Formula  Symmetry  System  Theory  Volume [Å³ per atom]
MgCdTe2  #115  -0.8% uniaxial strain parallel to [001]  PBEsol  34.3
ScInN2  #166  -  MACE-MPA-0 (machine-learned potential)  12.2
HfZrC2  #166  -  PBE  12.8
In6P4SbAs  #5  -  GFN1-xTB (tight binding)  27.8
Ba3HfTi2O9  #8  -  PBEsol  13.2
RuPt2Ni3Si6  #99  -  optB88-vdW  13.4
Ga3AsSb2  #119  under biaxial strain of -3% in the (001) plane  LDA  25.0
Si2GeO6  #21  under biaxial strain of -0.8% in the (001) plane  PBE  14.8
SrCoSi2  #139  at p = 4 GPa  PBE  19.3
InGaS2  #23  -  LDA  21.2
SnGe4S5  #8  -  MACE-MPA-0 (machine-learned potential)  22.2
SnSi5  #12  -  LDA  21.8